Computed values

[PBEsol ΔSCF] CaP2O4F4 in C2/c: Stokes shift of the Ce³⁺ emission = 0.25 eV